Calculated properties

We ran r²SCAN+rVV10 on niobium substituting for thorium in K$_{2}$BaThS$_{4}$ in P2/m (site fraction 1/4) and found that its net magnetic moment of the simulation cell (spin only) is 1 μ_B and its maximum local spin moment is 0.698 μ_B.
We ran PBEsol on a neutral O vacancy (6-fold site) in Na4NpO5 in I4/m (30-atom cell) and found that its net magnetic moment of the simulation cell (spin only) is 3 μ_B and its maximum local spin moment is 0.958 μ_B.
When the neutral oxygen vacancy (site 1 of 5) in ordered BaHf$_{0.75}$Ti$_{0.25}$O$_{3}$ in Amm2 (simulation box of 40 atoms) is calculated with r2SCAN (remark: doubtful), the net magnetic moment of the simulation cell (spin only) is 0.268 μ_B and the maximum local spin moment is 0.030 μ_B.
When gold substituting for cadmium (next to 1 S and 3 Se) in Cd$_{5}$HgS$_{2}$Se$_{4}$ in P3 (site fraction 1/15) is calculated with LDA (remark: doubtful), the net magnetic moment of the simulation cell (spin only) is 0.500 μ_B and the maximum local spin moment is 0.092 μ_B.
When gold substituting for germanium in In$_{2}$Ge$_{2}$O$_{7}$ in Fd-3m (site fraction 1/8) is calculated with PBEsol, the net magnetic moment of the simulation cell (spin only) is 1 μ_B and the maximum local spin moment is 0.332 μ_B.
When mercury substituting for thallium (9-fold site) in GdTl$_{9}$Te$_{6}$ in I4/m (site fraction 1/18) is calculated with r2SCAN (remark: doubtful), the net magnetic moment of the simulation cell (spin only) is 13.97 μ_B and the maximum local spin moment is 7.063 μ_B.
We ran r2SCAN on Ba substituting for Cs in Cs2MoCl4Br2 in I4/mmm (1 in 8) and found that its net magnetic moment of the simulation cell (spin only) is 9 μ_B and its maximum local spin moment is 1.705 μ_B.
When Ti replacing Al (next to 1 Cl) in Al<sub>2</sub>Te<sub>2</sub>ClI in #8 (1 in 12) is calculated with rVV10, the net magnetic moment of the simulation cell (spin only) is 1 μ_B and the maximum local spin moment is 0.779 μ_B.
When a neutral Sc vacancy (site 2 of 3) in Y2Sc3InN6 in C2 (36-atom cell) is calculated with mBEEF (remark: doubtful: the moment doesn't fit the electron count, so bands are partly filled on this k-mesh), the net magnetic moment of the simulation cell (spin only) is 2.777 μ_B and the maximum local spin moment is 0.369 μ_B.
We ran r²SCAN+rVV10 on a neutral Li interstitial in ZrSnPt2S8 in P3m1 (36-atom cell) (remark: doubtful) and found that its net magnetic moment of the simulation cell (spin only) is 0.250 μ_B and its maximum local spin moment is 0.043 μ_B.
When Cd substituting for Cu in Cu2ZnI4 in I-42m (1 in 10) is calculated with r2SCAN, the net magnetic moment of the simulation cell (spin only) is 1 μ_B and the maximum local spin moment is 0.399 μ_B.
When W substituting for Sc (site 1 of 2) in cubic Sc2O3 in Ia-3 (1 in 16) is calculated with r2SCAN, the net magnetic moment of the simulation cell (spin only) is 3 μ_B and the maximum local spin moment is 1.641 μ_B.
When the neutral zirconium vacancy (6-fold site) in Zr$_{3}$N$_{4}$ in R-3m (simulation box of 28 atoms) is calculated with PBEsol (remark: doubtful), the net magnetic moment of the simulation cell (spin only) is 0.000 μ_B.
We ran r²SCAN+D3(BJ) on Ti substituting for Sc (4-fold site) in Sc2I3 in C2/m (12.5% Ti) and found that its net magnetic moment of the simulation cell (spin only) is 1 μ_B and its maximum local spin moment is 1.173 μ_B.
When carbon substituting for arsenic (site 2 of 3) in InAl$_{5}$As$_{6}$ in P-4m2 (site fraction 1/12) is calculated with BLYP (remark: doubtful), the net magnetic moment of the simulation cell (spin only) is 0.000 μ_B and the maximum local spin moment is 0.000 μ_B.
We ran r2SCAN on the neutral iodine vacancy (4-fold site) in Na$_{2}$YAgI$_{6}$ in R3 (simulation box of 30 atoms) and found that its net magnetic moment of the simulation cell (spin only) is 1 μ_B and its maximum local spin moment is 0.268 μ_B.
We ran r²SCAN+rVV10 on a neutral Cu interstitial in CaRuO4 in I41 (24-atom cell) and found that its net magnetic moment of the simulation cell (spin only) is 1 μ_B and its maximum local spin moment is 0.891 μ_B.
When silver substituting for nickel (site 2 of 2) in MgNi$_{4}$O$_{8}$ in R-3m (site fraction 1/8) is calculated with PBEsol (remark: doubtful: the moment doesn't fit the electron count, so bands are partly filled on this k-mesh), the net magnetic moment of the simulation cell (spin only) is 1.939 μ_B and the maximum local spin moment is 1.522 μ_B.
We ran HSE06 on neutral cobalt on the silver site in Mo$_{6}$CoAg in Pm-3 (simulation box of 32 atoms) (remark: doubtful) and found that its net magnetic moment of the simulation cell (spin only) is 13.51 μ_B.
When arsenic substituting for sulfur (site 1 of 5) in ordered Hf$_{0.8}$Zr$_{0.2}$S$_{2}$ in C2/m (doped with 5% arsenic) is calculated with r²SCAN+D3(BJ) (remark: doubtful), the net magnetic moment of the simulation cell (spin only) is 0.335 μ_B and the maximum local spin moment is 0.092 μ_B.
We ran r2SCAN on tin substituting for antimony in Fr$_{3}$K$_{2}$AgSb$_{2}$ in R-3m (site fraction 1/8) and found that its net magnetic moment of the simulation cell (spin only) is 1 μ_B and its maximum local spin moment is 0.253 μ_B.
When lithium substituting for nickel in wolframite-type NiMoO$_{4}$ (site fraction 1/4) is calculated with r²SCAN+rVV10 (remark: not the ground state), the net magnetic moment of the simulation cell (spin only) is 5 μ_B and the maximum local spin moment is 1.440 μ_B.
We ran PBEsol on germanium substituting for boron (site 2 of 2) in Ca$_{4}$LuB$_{3}$O$_{10}$ in Cm (site fraction 1/6) and found that its net magnetic moment of the simulation cell (spin only) is 1 μ_B and its maximum local spin moment is 0.122 μ_B.
We ran r2SCAN on neutral hydrogen at an interstitial site in Zr$_{2}$TiVS$_{8}$ in P-3m1 (simulation box of 36 atoms) (remark: doubtful: the moment doesn't fit the electron count, so bands are partly filled on this k-mesh) and found that its net magnetic moment of the simulation cell (spin only) is 3.197 μ_B and its maximum local spin moment is 1.422 μ_B.